DFT results

[r2SCAN+rVV10] Cs3(HF2)2I in Amm2: net magnetic moment μ = 0.0 Bohr magnetons per atom
[r2SCAN meta-GGA] LiTaSe3 in C2: net magnetic moment μ = 0.0 Bohr magnetons per atom
[r2SCAN meta-GGA] barite-type SrBeF4: net magnetic moment μ = 0.0 Bohr magnetons per atom
[r2SCAN meta-GGA] ThGe(PO4)2 in P-1: net magnetic moment μ = 0.0 Bohr magnetons per atom
[r2SCAN meta-GGA] Rb2Pt3CdTl4 in P6/mmm: net magnetic moment μ = 0.0 Bohr magnetons per atom
[r2SCAN meta-GGA] K2Pd3As in P6_3/mmc: net magnetic moment μ = 0.0 Bohr magnetons per atom
[r2SCAN meta-GGA] LuYTi4Si2 in Amm2: net magnetic moment μ = 0.0 Bohr magnetons per atom
[r2SCAN+rVV10] LaB4N5 in P2_1: net magnetic moment μ = 0.0 Bohr magnetons per atom
[DFT (PBE)] MgCd in Pmma: net magnetic moment μ = 0.0 Bohr magnetons per atom
[r2SCAN meta-GGA] NiPdF4 in Cmmm: net magnetic moment μ = 0.0 Bohr magnetons per atom
[r2SCAN+rVV10] SiSeS in I212121: net magnetic moment μ = 0.0 Bohr magnetons per atom
[r2SCAN meta-GGA] Pd5HgP in P4/mmm: net magnetic moment μ = 0.0 Bohr magnetons per atom
[r2SCAN+rVV10] InTiSeBr5 in P2/m: net magnetic moment μ = 0.0 Bohr magnetons per atom
[r2SCAN meta-GGA] Na2LiLaV2O8 in P-3m1: net magnetic moment μ = 0.0 Bohr magnetons per atom
[r2SCAN meta-GGA] TaPtGa in F-43m: net magnetic moment μ = 0.0 Bohr magnetons per atom
[r2SCAN+rVV10] Tl3PaSe4 in I-43m: net magnetic moment μ = 0.0 Bohr magnetons per atom